Calculated properties

## monoclinic zirconium dioxide, point defect Au$_{Zr}$, charge 0, spin 1/2, about C1 symmetry, nucleus: O with 3 Zr at 2.08 to 2.18 Å and 1 O at 2.38 Å, 2.38 Å from the atom with the most spin
hybrid DFT (HSE06) results
remark: this charge is never the stable one
¹⁷O hyperfine coupling (A$_{xx}$ + A$_{yy}$ + A$_{zz}$)/3: -34.6 MHz
anisotropic part b of the ¹⁷O hyperfine interaction (A∥ = a$_{iso}$ + 2b): -28.4 MHz
¹⁷O C$_{Q}$: -2.24 MHz
EFG asymmetry parameter η: 0.41
N↑ − N↓ in the atom's Voronoi cell: 0.169 electrons
net s-electron spin within the atom's projector augmented-wave sphere: 0.005 electrons

## zinc(II) oxide (ZnO), point defect Mg$_{i}$, defect charge +2, conc. 1E20 cm-3, w/o free-carrier scattering, directional avg.
r2SCAN + T-matrix and Boltzmann transport results
remark: this method missed its lab check on dopants that give free carriers; the defect's scattering is probably a little low; rough, as an atom is too loosely held to be harmonic
lattice thermal conductivity at 300 K with a boundary scattering length of 20 nm: 7.97 W/(m K)
lattice thermal conductivity at 300 K with a boundary scattering length of 100 nm: 13.4 W/(m K)
lattice thermal conductivity at 300 K with a boundary scattering length of 1000 nm: 20.3 W/(m K)

## SiHBr2 adsorbed on Mo/Si-terminated tetragonal MoSi2(110)
r2SCAN+rVV10//rev-vdW-DF2 results
remark: the same calculation in rev-vdW-DF2 missed its lab check; some starts fell apart, so it may be short-lived
energy of formation from HBr(g), SiH$_{4}$(g) and H$_{2}$(g): -3.44 eV

## bare CoSi2(111), ending in a Si-Co-Si trilayer, ordered monolayer of the carboxylic acid C19H38O2 (R-COOH → RCOO* + ½ H2, R = octadecyl), 4.1 molecules per nm², 2 per cell
BEEF-vdW on rev-vdW-DF2 geometries results
remark: this kind of calculation missed its lab check; such changes were mostly too negative
overlayer-induced change in work function ΔW: -2.46 eV